stannite Cu2CdSnS4 [I-42m], at 3 GPa / LDA / average volume per atom: 20 Å³ per atom
Cd3Zn4O7 [R3m] / GW (G0W0@r2SCAN) / computed smallest valence-to-conduction band gap at the same k-point: 0.713 eV
KCaSb [P63/mmc] / LDA / average volume per atom: 30 Å³ per atom
ordered Si0.5Sn0.5 [P-6m2], +2% biaxial strain parallel to (0001), zero out-of-plane strain / TM (remark: doubtful: the gap is so narrow that the bands may be crossed or inverted) / computed smallest valence-to-conduction band gap at the same k-point: 0.066 eV
HfAlSi [P-62m] / PET-OMAD-S (machine-learned potential) / average volume per atom: 16 Å³ per atom
TaRu2 [P63/mmc] / PBEsol / formation energy per atom: -0.2 eV per atom
ordered In0.5Al0.5Sn [P4/mmm] / HSE06 (remark: doubtful: it relaxed to a cell whose proportions differ from the given one's by over 8%) / mean density of states in a window of roughly ±0.2 eV centred on EF: 0.506 states/eV per atom / mean magnitude of the group velocity on the Fermi surface: 10.06 10⁵ m/s
Hf2TiS6 [P-3m1] / r2SCAN+D3(BJ) / lattice parameter a: 3.563 Å / unit-cell parameter c: 17.43 Å / density ρ: 5.174 g/cc / avg. NN distance rNN: 2.502 Å